compound	symmetry	functional	result
trigonal Hf$_{2}$Tl$_{3}$BBi$_{2}$	P$\bar{3}$m1, No. 164	r²SCAN+rVV10	mass density 11.48 g cm⁻³; E$_{hull}$ (compound itself excluded from the hull) 45 meV/atom; atomization energy per atom 4.25 eV/atom; density of states at the Fermi level 0.50 per eV per atom
orthorhombic Ga$_{2}$SnO$_{4}$	Ama2, No. 40	r²SCAN	mass density 5.13 g cm⁻³; E$_{hull}$ (compound itself excluded from the hull) 69 meV/atom; atomization energy per atom 4.72 eV/atom
tetragonal W$_{2}$AlB$_{2}$	P4$_{2}$/nmc, No. 137	r²SCAN	mass density 12.50 g cm⁻³; atomization energy per atom 6.72 eV/atom; density of states at the Fermi level 0.21 per eV per atom
hexagonal KSnAs	P6$_{3}$mc, No. 186	r²SCAN	mass density 4.07 g cm⁻³; E$_{hull}$ (compound itself excluded from the hull) -38 meV/atom; atomization energy per atom 2.83 eV/atom